DFT results

Al5Ga2P6As in R3m by SevenNet-l3i5 (machine-learned potential) => ΔEf -0.56 eV atom⁻¹
CaSbTe2F in No. 129 by LDA (remark: doubtful: it includes the strain energy of another functional's geometry) => ΔEf -1.55 eV atom⁻¹